Within DFT (r2SCAN), Co2Fe3 in R-3m is found to have a mass density of 8.29 g cm⁻³, a formation energy with respect to competing phases of 34 meV atom⁻¹, an atomization energy per atom of 4.84 eV per atom and a Fermi-level density of states of 0.42 per eV per atom. Within DFT (r2SCAN), the (111) surface of Zr6Ru7Al16 in Fm-3m is found to have a H adsorption energy (r2SCAN) of -1.361 eV, a CO adsorption energy (r2SCAN) of -3.29 eV and a difference in adsorption energy (H minus CO) at the r2SCAN level of 1.93 eV.